Simulation summary

WC-type vanadium(III) nitride (11-20) surface, thickness t = 5.5 Å by PBE -> DOS within ~0.2 eV of E_F 0.803 states/eV per atom
CaCu5-type lanthanum pentanickel by SCAN (remark: doubtful: it includes the strain energy of another functional's geometry) -> heat of formation -0.25 eV/atom [measured: formation enthalpy = -161.4 kJ/mol (298 K, Al solution calorimetry)]